First-principles data

crystal & system & functional & remark & gallium-71 quadrupolar coupling C_Q [MHz] & asymmetry η$_Q$ of the quadrupole coupling tensor \\
\hline
a-InGaZnO$_4$ at a low density of 5.53 g/cm³ & Ga atom (bonded to 4 O; 1.96 Å from the defect) at an O vacancy (charge +2; the missing O was bonded to 2 In, 1 Ga and 1 Zn; nearest metals Ga at 2.0 Å, Zn at 2.0 Å, In at 2.2 Å, In at 2.7 Å and In at 2.8 Å) & DFT-r2SCAN & such values missed their lab check; a learned potential made the glass & 5.5 & 0.28 \\